{"compound": "K4ZnAs2", "space_group": "R-3m", "system": "(11-20) surface, 5.7 Å film", "method": "DFT (PBEsol)", "nearest-neighbor distance averaged over all atoms [angstrom]": 2.782, "film thickness measured between the outermost atomic centers [angstrom]": 3.465, "minimum nearest-neighbour distance [angstrom]": 2.284}
{"compound": "Cu2PdSn", "space_group": "P21/m", "system": "(010) surface plane, film thickness 8.8 Å", "method": "DFT (r2SCAN)", "nearest-neighbor distance averaged over all atoms [angstrom]": 2.627, "film thickness measured between the outermost atomic centers [angstrom]": 7.055, "minimum nearest-neighbour distance [angstrom]": 2.564}
{"compound": "Nb2WCN2", "space_group": "P3m1", "system": "(11-20) surface plane, film thickness 8.8 Å", "method": "DFT (PBE)", "nearest-neighbor distance averaged over all atoms [angstrom]": 2.136, "film thickness measured between the outermost atomic centers [angstrom]": 7.305, "minimum nearest-neighbour distance [angstrom]": 2.021}
{"compound": "vanadium oxymonochloride", "space_group": "Pmmn", "system": "atomically thin sheet, 2-layer slab", "method": "r2SCAN+D3(BJ)", "nearest-neighbor distance averaged over all atoms [angstrom]": 2.098, "vertical height h between the lowest and highest atoms [angstrom]": 13.15, "average interlayer spacing [angstrom]": 7.917}
{"compound": "Si2CGe", "space_group": "P3m1", "system": "(11-20) surface plane, film thickness 3.5 Å", "method": "DFT (PBE)", "nearest-neighbor distance averaged over all atoms [angstrom]": 1.938, "film thickness measured between the outermost atomic centers [angstrom]": 2.892, "minimum nearest-neighbour distance [angstrom]": 1.782}
{"compound": "clinopyroxene magnesium metagermanate", "space_group": "C2/c", "system": "(001) surface plane, film thickness 7.7 Å", "method": "DFT (PBE)", "nearest-neighbor distance averaged over all atoms [angstrom]": 1.797, "film thickness measured between the outermost atomic centers [angstrom]": 6.485, "minimum nearest-neighbour distance [angstrom]": 1.690}
{"compound": "rammelsbergite (nickel diarsenide)", "system": "(001) surface plane, film thickness 8.9 Å", "method": "DFT (r2SCAN)", "nearest-neighbor distance averaged over all atoms [angstrom]": 2.282, "film thickness measured between the outermost atomic centers [angstrom]": 7.000, "minimum nearest-neighbour distance [angstrom]": 2.240}
{"compound": "Ga3AlS6", "space_group": "Cm", "system": "(010) surface plane, film thickness 5.5 Å", "method": "DFT (PBE)", "nearest-neighbor distance averaged over all atoms [angstrom]": 2.268, "film thickness measured between the outermost atomic centers [angstrom]": 6.425, "minimum nearest-neighbour distance [angstrom]": 2.196}
{"compound": "HfSeTe", "space_group": "P3m1", "system": "atomically thin sheet, 3-layer slab", "method": "PBE+D3(BJ)", "nearest-neighbor distance averaged over all atoms [angstrom]": 2.734, "vertical height h between the lowest and highest atoms [angstrom]": 16.16, "average interlayer spacing [angstrom]": 6.388}
{"compound": "MnP-type platinum monosilicide", "system": "(001) surface plane, film thickness 11.9 Å", "method": "DFT (PBEsol)", "nearest-neighbor distance averaged over all atoms [angstrom]": 2.405, "film thickness measured between the outermost atomic centers [angstrom]": 10.82, "minimum nearest-neighbour distance [angstrom]": 2.367}
{"compound": "BaFe2S3", "space_group": "Cmcm", "system": "(110) surface plane, film thickness 6.8 Å", "method": "DFT (PBE)", "remark": "doubtful", "nearest-neighbor distance averaged over all atoms [angstrom]": 2.319, "film thickness measured between the outermost atomic centers [angstrom]": 5.441, "minimum nearest-neighbour distance [angstrom]": 2.148}
{"compound": "TaNbN2", "space_group": "P-6m2", "system": "(11-20) surface plane, film thickness 8.8 Å", "method": "DFT (PBEsol)", "nearest-neighbor distance averaged over all atoms [angstrom]": 2.139, "film thickness measured between the outermost atomic centers [angstrom]": 7.157, "minimum nearest-neighbour distance [angstrom]": 2.033}
{"compound": "GaInSb2", "space_group": "P3m1", "system": "(11-20) surface plane, film thickness 6.6 Å", "method": "DFT (LDA)", "nearest-neighbor distance averaged over all atoms [angstrom]": 2.653, "film thickness measured between the outermost atomic centers [angstrom]": 5.036, "minimum nearest-neighbour distance [angstrom]": 2.590}
{"compound": "Pb2TeSe", "space_group": "Pmc21", "system": "(110) surface, 16.1 Å film", "method": "DFT (PBEsol)", "nearest-neighbor distance averaged over all atoms [angstrom]": 2.977, "film thickness measured between the outermost atomic centers [angstrom]": 12.87, "minimum nearest-neighbour distance [angstrom]": 2.881}
{"compound": "1T-tantalum disulphide", "space_group": "P-3m1", "system": "atomically thin sheet, 2-layer slab", "method": "PBE+D3(BJ)", "nearest-neighbor distance averaged over all atoms [angstrom]": 2.469, "vertical height h between the lowest and highest atoms [angstrom]": 8.887, "average interlayer spacing [angstrom]": 5.791}
{"compound": "Hf2PS2Cl", "space_group": "Pm", "system": "atomically thin sheet, 4-layer slab", "method": "PBE+D3(BJ)", "nearest-neighbor distance averaged over all atoms [angstrom]": 2.532, "vertical height h between the lowest and highest atoms [angstrom]": 20.26, "average interlayer spacing [angstrom]": 5.750}